compound	space group	method	volume per atom [A^3/atom]
Ba3PtO5	#127	r2SCAN	17.9
PmBiO4	#15	r2SCAN	14.0
PdPt8Cu2	#12	r2SCAN	14.6
Ti2MoSn	#123	r2SCAN	17.2
Sr2Pt4GaAl3	P-4m2	r2SCAN	19.7
MgHfPd2Ga2	#164	r2SCAN	16.7
BaMgZn2Br8	#147	r²SCAN+rVV10	28.5
LaAgIn6	P4/mmm	r2SCAN	26.4
slawsonite (strontium aluminosilicate)	-	r2SCAN	13.4
K4AmF10	#12	r2SCAN	17.4
K6Na3GaSb4	P63/mmc	r²SCAN+rVV10	32.9
Mo2Rh3Ir3	#6	r2SCAN	14.2
Tl2PbNiF6	Pmmn	r²SCAN+U	17.2
BeSb2F12	#1	r²SCAN+rVV10	12.5
TiNi9Zn2	#123	r2SCAN	11.1
LiCa2PuS4	P2/m	r2SCAN	22.5